Q: What does r²SCAN give for Zn$_{2}$SnO$_{4}$ (P$_{4122}$) with 6.25% of the Zn sites occupied by Ge (1.5×10²¹ cm⁻³) (periodic array of neutral dopants, site beside 4 O, at the undoped r2SCAN lattice, lowest competing form, moved to the site beside 6 O, site symmetry 2) (remark: not checked against measurements)?
A: The energy relative to the preferred form with site symmetry 2 is 0.20 eV, the mean NN distance d$_{NN}$ of Ge is 2.250 Å, the smallest interatomic separation between Ge and its nearest neighbors (NN) is 1.995 Å, the max. Ge NN distance is 2.514 Å and the off-centre displacement of germanium is 0.10 Å.